Rb2CuAgZn2S4 in C2/m
functional: HSE
mixing enthalpy with respect to Cmme RbAgZnS2 and Cmme RbCuZnS2: -0.029 meV atom⁻¹